Task: estimate the HSE result for Ga6AlSb7 (I-4m2).
Answer: calculated smallest valence-to-conduction band gap at the same k-point 0.871 eV

Task: estimate the GGA-PBEsol result for HfRhPtMg (I-4m2).
Answer: ν_VRH 0.339, polycrystalline longitudinal sound velocity 4.457 km/s, vt (polycrystal) 2.200 km/s and Debye temperature derived from elastic moduli 291.3 K

Q: What does r²SCAN+D3(BJ)-ATM give for Mg6SSe2Te3 (Pm) (ε_biax = -1.2% in the (100) plane)?
A: The calculated E_gap is 2.49 eV.

Task: estimate the r²SCAN result for Zr2MnCo6Sn3 (Immm).
Answer: electronic density of states near the Fermi level (within about 0.4 eV) 0.318 states/eV per atom, spin polarization near EF 53.50 % and max. atomic spin moment ms 3.642 μB